DFT results

formula & symmetry & system & theory & formation energy [eV] \\
\hline
manganese cobalt silicide (MnCo$_2$Si) & P4/mmm & neutral cobalt-site vacancy, 32-atom host supercell, chemical potentials taken from the elemental phases & DFT (r2SCAN) & 1.86 \\